At the r²SCAN level, Cu2GaAlSe4 (space group P2221, #17) shows a formation energy of -0.66 eV atom⁻¹.

At the HSE level, NaSiC2 (space group F-43m, #216) shows a computed band-gap energy of 1.80 eV.

At the r2SCANh level, Mo2Si2O7 (space group P-31m, #162) shows a magnetic moment of 0.00 μ_B/atom.

At the r²SCAN level, ZnAlP2N5 (space group Cm, #8) shows a magnetic moment of 0.00 μ_B/atom.

At the r2SCAN+rVV10 level, LiCuB3N3I2 (space group P21, #4) (non-spin-polarized) shows a cell volume per atom of 17.5 Å3/atom.

At the DD-r2SCANH level, MgBeSiO4 (space group Pnma, #62) shows a bandgap difference (lowest direct − fundamental, DD-r2SCANH) of 0.00 eV.

At the r²SCAN level, δ-tungsten carbide shows a magnetic moment of 0.00 μ_B/atom.

At the r²SCAN level, Ga3Al5O12 (space group R3) (temperature: 300) shows a c-axis phonon thermal conductivity κ_ph at T = 300 K (Boltzmann transport equation, r²SCAN meta-GGA) of 17.84 W/mK.

At the G0W0 with spin-orbit coupling level, Ba2HfTiO6 (space group Fm-3m) shows a computed band-gap energy of 4.32 eV. When BaHf0.5Ti0.5O3 (alloy, amorphous) is measured, the optical gap is 4.6 eV (film, spectroscopic ellipsometry).

According to HSE, K2NiF6 (space group R-3m) has a computed band-gap energy of 4.33 eV.

According to GGA-PBEsol, CaCo2Si2 (space group I4/mmm) has a compression modulus of 124 GPa.

At the r2SCAN+rVV10 level, sodium orthoniobate (Na3NbO4) (space group I-43m, #217) shows a magnetic moment of 0.00 μ_B/atom.

According to r²SCAN, the (100) surface of BaAg8 (space group Cmcm) has a work function Φ of 3.81 eV.

At the r²SCAN level, Zr6Ti2Re(31-1) (space group C2/m, #12) shows a surface energy per unit area of 1.87 J/m2.

According to Boltzmann equation in r2SCAN+U, AgCuVO4 (space group Pnma, #62) (temperature: 300) (remark: without scattering by spins) has a κ_l,avg (300 K, phonon BTE, r2SCAN+U) of 1.51 W/mK, a lattice thermal conductivity along the least conductive direction at 300 K (BTE, r2SCAN+U) of 1.32 W/mK and a κ_L,max/κ_L,min at 300 K from the r²SCAN+U phonon BTE of 1.23.

At the r2SCAN+rVV10 level, ordered W0.5Mo0.5S2(11-28) (space group P-6m2, #187) shows a surface energy per unit area of 1.34 J/m2.